Simulation summary

## K2Sm2NpSe6 in C2/m
r2SCAN+rVV10 results
cell volume per atom: 31.9 A^3/atom

## C12H32CuLi2O18 in P1
r2SCAN+rVV10 results
avg. spin mag. moment per Cu (own + induced): 1 μB

## C2H4N6O4 in P-1
r2SCAN+rVV10 shifted to the HSE06 gap results
refractive index n at 14° from [100] (λ = 589 nm): 1.58
refractive index at 589 nm for light polarized nearly perpendicular to the ab plane: 1.92
refractive index at 589 nm for light polarized at 39° to b: 2.00

## Sb4As3Se in Pm
r2SCAN+rVV10 results
reflectivity (450 nm): 73 %
reflectivity (550 nm): 74 %
reflectivity (633 nm): 74 %
reflectivity (650 nm): 74 %

## rhombohedral Fe2(SO4)3
HSE06 hybrid DFT results
calculated minimum vertical gap between the valence and conduction bands: 3.74 eV

## HoRuB2 in Pnma
r2SCAN meta-GGA results
stiffness coefficient c11: 337 GPa
stiffness coefficient c12: 87.0 GPa
stiffness coefficient c13: 130 GPa
stiffness coefficient c22: 391 GPa
stiffness coefficient c23: 144 GPa
stiffness coefficient c33: 340 GPa

## CoZrSbO6 in P4_2nm
r2SCAN+U results
cell volume per atom: 11.6 A^3/atom

## Mn2SiF8 in C2/m
HSE06 hybrid DFT results
calculated minimum vertical gap between the valence and conduction bands: 6.19 eV